atomic H adsorbed on dried amorphous SiO2, with strained, exposed Si and 1.4 free OH per nm², surface coverage 0.69 /nm²
functional: RPBE-D3//r2SCAN+rVV10
remark: the same calculation in r2SCAN+rVV10 missed its lab check; one small patch, and a learned potential made the glass; the surface is metastable, as it has a lower form; a bond of the surface opens
Ead (negative values indicate attraction to the surface): -1.62 eV
E(adsorbate/surface) − E(surface) − ½E(H2): 0.67 eV